Computed values

Q: What does r2SCAN give for Y6MgZn (I4/mmm)?
A: The σ_abs/V for a small spherical nanoparticle in water at λ = 400–700 nm is 19 μm²/μm³ and the σ_abs/V for a small spherical nanoparticle in water at λ = 700–1350 nm is 6.5 μm²/μm³.

Q: What does r2SCAN give for hexagonal Au2Ga2Sn (No. 194)?
A: The σ_abs/V for a small spherical nanoparticle in water at λ = 400–700 nm is 8.3 μm²/μm³ and the σ_abs/V for a small spherical nanoparticle in water at λ = 700–1350 nm is 3.0 μm²/μm³.

Task: estimate the r2SCAN result for tetragonal Co4Pd3 (No. 139).
Answer: σ_abs/V for a small spherical nanoparticle in water at λ = 400–700 nm 15 μm²/μm³ and σ_abs/V for a small spherical nanoparticle in water at λ = 700–1350 nm 2.7 μm²/μm³

Task: estimate the r2SCAN result for Ag3As (Pm-3m).
Answer: σ_abs/V for a small spherical nanoparticle in water at λ = 400–700 nm 23 μm²/μm³ and σ_abs/V for a small spherical nanoparticle in water at λ = 700–1350 nm 6.6 μm²/μm³

Task: estimate the r2SCAN result for tetragonal Co2PdPtSi2 (No. 99).
Answer: σ_abs/V for a small spherical nanoparticle in water at λ = 400–700 nm 12 μm²/μm³ and σ_abs/V for a small spherical nanoparticle in water at λ = 700–1350 nm 5.0 μm²/μm³

Task: estimate the r2SCAN result for orthorhombic V4Si2C (No. 55).
Answer: σ_abs/V for a small spherical nanoparticle in water at λ = 400–700 nm 13 μm²/μm³ and σ_abs/V for a small spherical nanoparticle in water at λ = 700–1350 nm 4.5 μm²/μm³

Q: What does r2SCAN give for tetragonal VCo2Ir (No. 123)?
A: The σ_abs/V for a small spherical nanoparticle in water at λ = 400–700 nm is 7.1 μm²/μm³ and the σ_abs/V for a small spherical nanoparticle in water at λ = 700–1350 nm is 2.5 μm²/μm³.

Q: What does r2SCAN give for hexagonal Ag5Sb (No. 189)?
A: The σ_abs/V for a small spherical nanoparticle in water at λ = 400–700 nm is 18 μm²/μm³ and the σ_abs/V for a small spherical nanoparticle in water at λ = 700–1350 nm is 5.2 μm²/μm³.

Q: What does r2SCAN give for PuB2C (R-3m)?
A: The σ_abs/V for a small spherical nanoparticle in water at λ = 400–700 nm is 16 μm²/μm³ and the σ_abs/V for a small spherical nanoparticle in water at λ = 700–1350 nm is 5.7 μm²/μm³.

Task: estimate the r2SCAN result for tetragonal ordered BaMg2In1.5Ga0.5 (No. 115).
Answer: σ_abs/V for a small spherical nanoparticle in water at λ = 400–700 nm 18 μm²/μm³ and σ_abs/V for a small spherical nanoparticle in water at λ = 700–1350 nm 8.8 μm²/μm³

Q: What does r2SCAN give for SrCuGe (P-6m2)?
A: The σ_abs/V for a small spherical nanoparticle in water at λ = 400–700 nm is 37 μm²/μm³ and the σ_abs/V for a small spherical nanoparticle in water at λ = 700–1350 nm is 3.5 μm²/μm³.

Task: estimate the r2SCAN result for Rb4Au3Cd (Pmm2).
Answer: σ_abs/V for a small spherical nanoparticle in water at λ = 400–700 nm 16 μm²/μm³ and σ_abs/V for a small spherical nanoparticle in water at λ = 700–1350 nm 8.0 μm²/μm³

Q: What does r2SCAN give for orthorhombic BaZnGa2Si (No. 44)?
A: The σ_abs/V for a small spherical nanoparticle in water at λ = 400–700 nm is 10 μm²/μm³ and the σ_abs/V for a small spherical nanoparticle in water at λ = 700–1350 nm is 5.3 μm²/μm³.

Task: estimate the r2SCAN result for orthorhombic La2Pd3Al5 (No. 72).
Answer: σ_abs/V for a small spherical nanoparticle in water at λ = 400–700 nm 19 μm²/μm³ and σ_abs/V for a small spherical nanoparticle in water at λ = 700–1350 nm 5.9 μm²/μm³

Q: What does r2SCAN give for Sc3Rh5Si2 (P4/mbm)?
A: The σ_abs/V for a small spherical nanoparticle in water at λ = 400–700 nm is 16 μm²/μm³ and the σ_abs/V for a small spherical nanoparticle in water at λ = 700–1350 nm is 5.0 μm²/μm³.

Task: estimate the r2SCAN result for rhombohedral Ba3Pd8In (No. 160).
Answer: σ_abs/V for a small spherical nanoparticle in water at λ = 400–700 nm 17 μm²/μm³ and σ_abs/V for a small spherical nanoparticle in water at λ = 700–1350 nm 4.0 μm²/μm³

Task: estimate the r2SCAN result for La4Pt3Ga (Pmm2).
Answer: σ_abs/V for a small spherical nanoparticle in water at λ = 400–700 nm 19 μm²/μm³ and σ_abs/V for a small spherical nanoparticle in water at λ = 700–1350 nm 7.0 μm²/μm³

Task: estimate the r2SCAN result for TiNb2B6 (P6/mmm).
Answer: σ_abs/V for a small spherical nanoparticle in water at λ = 400–700 nm 20 μm²/μm³ and σ_abs/V for a small spherical nanoparticle in water at λ = 700–1350 nm 4.2 μm²/μm³

Task: estimate the r2SCAN result for BaMg4Ag2 (P42/mnm).
Answer: σ_abs/V for a small spherical nanoparticle in water at λ = 400–700 nm 18 μm²/μm³ and σ_abs/V for a small spherical nanoparticle in water at λ = 700–1350 nm 4.2 μm²/μm³

Q: What does r2SCAN give for tetragonal Nb2Ni2Pt (No. 127)?
A: The σ_abs/V for a small spherical nanoparticle in water at λ = 400–700 nm is 7.7 μm²/μm³ and the σ_abs/V for a small spherical nanoparticle in water at λ = 700–1350 nm is 4.4 μm²/μm³.

Task: estimate the r2SCAN result for tetragonal YZr2Ga2 (No. 127).
Answer: σ_abs/V for a small spherical nanoparticle in water at λ = 400–700 nm 18 μm²/μm³ and σ_abs/V for a small spherical nanoparticle in water at λ = 700–1350 nm 6.3 μm²/μm³

Task: estimate the r2SCAN result for tetragonal RhAg2Zn5 (No. 139).
Answer: σ_abs/V for a small spherical nanoparticle in water at λ = 400–700 nm 20 μm²/μm³ and σ_abs/V for a small spherical nanoparticle in water at λ = 700–1350 nm 3.9 μm²/μm³

Task: estimate the r2SCAN result for rhombohedral Sc2NiOs3 (No. 166).
Answer: σ_abs/V for a small spherical nanoparticle in water at λ = 400–700 nm 10 μm²/μm³ and σ_abs/V for a small spherical nanoparticle in water at λ = 700–1350 nm 2.9 μm²/μm³

Task: estimate the r2SCAN result for orthorhombic Ca2Ag5Zn5 (No. 47).
Answer: σ_abs/V for a small spherical nanoparticle in water at λ = 400–700 nm 32 μm²/μm³ and σ_abs/V for a small spherical nanoparticle in water at λ = 700–1350 nm 2.5 μm²/μm³

Task: estimate the r2SCAN result for tetragonal Ca2PtCu3Sn4 (No. 115).
Answer: σ_abs/V for a small spherical nanoparticle in water at λ = 400–700 nm 24 μm²/μm³ and σ_abs/V for a small spherical nanoparticle in water at λ = 700–1350 nm 4.7 μm²/μm³

Task: estimate the r2SCAN result for YSc2Zn3 (P4/mmm).
Answer: σ_abs/V for a small spherical nanoparticle in water at λ = 400–700 nm 16 μm²/μm³ and σ_abs/V for a small spherical nanoparticle in water at λ = 700–1350 nm 6.8 μm²/μm³

Task: estimate the r2SCAN result for BaNiGe3 (I4mm).
Answer: σ_abs/V for a small spherical nanoparticle in water at λ = 400–700 nm 14 μm²/μm³ and σ_abs/V for a small spherical nanoparticle in water at λ = 700–1350 nm 5.8 μm²/μm³

Task: estimate the r2SCAN result for rhombohedral TiN (No. 160).
Answer: σ_abs/V for a small spherical nanoparticle in water at λ = 400–700 nm 21 μm²/μm³ and σ_abs/V for a small spherical nanoparticle in water at λ = 700–1350 nm 3.8 μm²/μm³

Task: estimate the r2SCAN result for tetragonal RuZnSn4 (No. 140).
Answer: σ_abs/V for a small spherical nanoparticle in water at λ = 400–700 nm 7.4 μm²/μm³ and σ_abs/V for a small spherical nanoparticle in water at λ = 700–1350 nm 2.2 μm²/μm³

Task: estimate the r2SCAN result for tetragonal Pd5AgTe (No. 123).
Answer: σ_abs/V for a small spherical nanoparticle in water at λ = 400–700 nm 18 μm²/μm³ and σ_abs/V for a small spherical nanoparticle in water at λ = 700–1350 nm 4.8 μm²/μm³

Q: What does r2SCAN give for tetragonal La2NiIrB2N2 (No. 115)?
A: The σ_abs/V for a small spherical nanoparticle in water at λ = 400–700 nm is 18 μm²/μm³ and the σ_abs/V for a small spherical nanoparticle in water at λ = 700–1350 nm is 11 μm²/μm³.

Task: estimate the r2SCAN result for Rh2AuZn8 (C2/m).
Answer: σ_abs/V for a small spherical nanoparticle in water at λ = 400–700 nm 17 μm²/μm³ and σ_abs/V for a small spherical nanoparticle in water at λ = 700–1350 nm 4.6 μm²/μm³